First-principles data

Calculations on the sulfur-yttrium pair (S_O–Y_Hf) in monoclinic HfO2 [P21/c] (charge 0, spin 1/2, on the O site with 3 Hf at a mean 2.08 Å, about C1 symmetry, nucleus: Hf with 6 O at 2.05 to 2.24 Å and 1 S at 2.44 Å, 2.44 Å from the atom with the most spin) with r2SCAN on HSE06 geometries (remark: this charge is never the stable one) yield a Voronoi spin population of the atom of 0.012 electrons.